a free-standing (101) film of 3 cation layers cut from polar orthorhombic (Pca21) HfO2 (polar axis c, bare, faces named by its polarization as cut) was studied in HSE06 on r²SCAN+rVV10 geometries (remark: not checked against measurements; the film left that phase as it relaxed, and what it became depends on the search; the k-mesh can miss a band edge), where its ionization energy I at the face with positive polarization charge equals 7.86 eV, its ionization energy of the negative polar surface equals 7.85 eV, its χ (P⁺ surface) equals 2.89 eV, its electron affinity (negative polarization face) equals 2.88 eV and its computed band gap Eg (counting any surface states) equals 4.97 eV.
Within transition-state theory on optB88-vdW//r²SCAN+rVV10, the reaction Ru(tmm)(CO)3 → Ru(tmm)(CO)2* + CO (Ru(tmm)(CO)3 = tricarbonyl(trimethylenemethane)ruthenium) at a full inhibitor layer of butylphosphonic acid (bound by BuPO3H2 + OH* → PC4H10O3* + H2O; 3.4 per nm²) on amorphous SiO2 with 4.1 OH per nm² (1.45 nm² cell, gas at 10 Pa) (remark: not checked against measurements; from a constrained structure, not a true saddle; one patch of a glass that a learned potential made; the final products' energy is unknown; the slab has a lower form; with estimated vibrations) is found to have a log10 of the site-normalized net reaction rate in s⁻¹ at 150 °C, with competing channels neglected of -35.8, a log10 of the site-normalized net reaction rate in s⁻¹ at 250 °C, with competing channels neglected of -29.3 and a log10 of the site-normalized net reaction rate in s⁻¹ at 350 °C, with competing channels neglected of -24.9.
Within PBEsol ΔSCF on r²SCAN+rVV10 geometries, an O atom (bonded to C, and to Ga of the surface) of intact adsorbed CO2 on a-InGaZnO4 functionalized with OH at 6.9 groups/nm² (coverage 0.86 per nm²) (remark: not checked against measurements; one small patch, and a learned potential made the glass; the surface is metastable, as it has a lower form; at best metastable, as a reacted form is lower; a bond of the surface opens) is found to have an O 1s binding energy shift relative to O bonded to C in gas-phase CO2 of -4.68 eV.
The reaction H* + H* → H2(g) (recombinative desorption) at neighbouring atoms of two dimers in one row (Si-H and Si-H) on otherwise clean Si(001)-2×1, strained by +1.5% in its plane (2.44 nm² cell) was studied in rev-vdW-DF2//r²SCAN+rVV10 (remark: r2SCAN+rVV10 missed its lab check on barriers; a bare dimer is flat rather than buckled in some state; on this stretched face a flat dimer may be lower), where its ΔE‡ equals 2.01 eV and its reverse activation energy from the adsorbed products equals 0.12 eV.